Within r²SCAN+rVV10, triclinic C$_{16}$H$_{26}$Cu$_{2}$N$_{4}$O$_{12}$ [P$\bar{1}$, triclinic] is found to have a hole effective mass along a direction 4° from [101] of 34 mₑ.
Within r²SCAN+rVV10, monoclinic Be$_{4}$P$_{6}$S$_{18}$ [C2/m, monoclinic] is found to have a hole effective mass along the b axis of 0.82 mₑ, a hole effective mass along a direction 19° from [101] of 3.8 mₑ and a hole effective mass along a direction 31° from [10$\bar{1}$] of 17 mₑ.
Within r²SCAN+U, monoclinic Mn$_{3}$Na$_{3}$GeO$_{8}$ [C2/m, monoclinic] is found to have a hole eff. mass (5° from a) of 1.9 mₑ, a hole effective mass along the b axis of 4.4 mₑ and a valence-band hole effective mass at an angle of 5° to the reciprocal axis c* of 32 mₑ.
Within r²SCAN+rVV10, monoclinic Rb$_{2}$N$_{2}$Cl [C2/m, monoclinic] is found to have a hole eff. mass (2° from a) of 1.3 mₑ, a hole effective mass along the b axis of 2.0 mₑ and a valence-band hole effective mass at an angle of 2° to the reciprocal axis c* of 12 mₑ.
Within r²SCAN+rVV10, trigonal tungsten sulfide selenide [P$\bar{3}$m1, trigonal] is found to have a m$_{h}$ (∥ ab) of 0.69 mₑ and an effective hole mass along the crystallographic c axis of 0.99 mₑ.
Within r²SCAN+U, triclinic TiMn$_{7}$Ca$_{6}$Sr$_{2}$O$_{24}$ [P1, triclinic] is found to have a m$_{h}$* (6° from b) of 2.7 mₑ, a hole mass 6° off the bc-plane normal of 3.1 mₑ and a valence-band hole effective mass at an angle of 2° to the reciprocal axis c* of 24 mₑ.
Within r²SCAN+rVV10, RbAuPSeS2 [C2/m] is found to have a hole eff. mass (17° from a) of 0.70 mₑ, a hole effective mass along the b axis of 1.1 mₑ and a valence-band hole effective mass at an angle of 17° to the reciprocal axis c* of 3.2 mₑ.
orthorhombic Ba$_{4}$CN$_{4}$ [Pnma, orthorhombic] was studied in r2SCAN, where its hole effective mass along the b axis equals 4.7 mₑ, its hole effective mass along the a axis equals 5.3 mₑ and its effective hole mass along the crystallographic c axis equals 16 mₑ.
AgC3N2H6S [P-1] was studied in r²SCAN+rVV10, where its hole eff. mass (17° from a) equals 2.4 mₑ, its hole effective mass along a direction 6° from [011] equals 5.1 mₑ and its hole effective mass along a direction 19° from [01$\bar{1}$] equals 14 mₑ.
Within r2SCAN, tetragonal AgLiO [I4/mmm, tetragonal] is found to have a m$_{h}$ (∥ ab) of 1.9 mₑ and an effective hole mass along the crystallographic c axis of 4.1 mₑ.
triclinic MgS$_{2}$O$_{6}$·6H$_{2}$O [P$\bar{1}$, triclinic] was studied in r²SCAN+rVV10, where its hole effective mass at 4 degrees from the crystallographic c direction equals 2.4 mₑ, its hole effective mass at 6° from the normal to the ac plane equals 32 mₑ and its hole mass 3° off the bc-plane normal equals 42 mₑ.
tetragonal RhRb$_{4}$O$_{4}$ [I4/m, tetragonal] was studied in r2SCAN, where its m$_{h}$ (∥ ab) equals 32 mₑ.
Within r²SCAN+U, monoclinic VH$_{2}$P$_{3}$O$_{10}$ [P2$_{1}$/c, monoclinic] is found to have a hole effective mass along the b axis of 12 mₑ, a hole effective mass at 7 degrees from the crystallographic c direction of 14 mₑ and a hole mass 7° off the bc-plane normal of 37 mₑ.
Within r²SCAN+rVV10, monoclinic Ir$_{2}$SnS$_{5}$ [P2/m, monoclinic] is found to have a hole effective mass along a direction 14° from [10$\bar{1}$] of 0.84 mₑ, a hole effective mass along a direction 15° from [101] of 1.8 mₑ and a hole effective mass along the b axis of 2.9 mₑ.
tetragonal AuRbO [I4/mmm, tetragonal] was studied in r2SCAN, where its m$_{h}$ (∥ ab) equals 28 mₑ and its effective hole mass along the crystallographic c axis equals 2.7 mₑ.
Within r²SCAN+rVV10, monoclinic UCa$_{2}$Tl$_{3}$Se$_{6}$ [C2/m, monoclinic] is found to have a m$_{h}$* (⊥ ab plane) of 0.49 mₑ, a hole effective mass along the b axis of 1.3 mₑ and a hole effective mass along the a axis of 2.5 mₑ.